Formula; Space group; Functional; Result
(331)-oriented Al2BCY6 surface; Fm-3m; r2SCAN meta-GGA; surface energy 1.3 J/m²
AlBBe; F-43m; HSE06 hybrid DFT; theoretical VBM–CBM gap 0.2 eV
(NO)(BF4); Pnma; r2SCAN+rVV10; enthalpy of formation -2.1 eV atom⁻¹
Ba2Ir3O9; I23; r2SCAN meta-GGA; enthalpy of formation -1.6 eV atom⁻¹
CGaNSi; R3m; r2SCAN meta-GGA; volume 11 Å³ per atom
CaKMoO8Re; P2/c; r2SCAN meta-GGA; "modulus of elasticity in shear 25 GPa; E-modulus 64 GPa"
(112)-oriented Bi2CuLi5 surface; P-4m2; r2SCAN meta-GGA; surface energy 0.5 J/m²
Ba3Hf4O21Ta4; P3c1; HSE06 hybrid DFT; theoretical smallest valence-to-conduction band separation at the same k-point 4.78 eV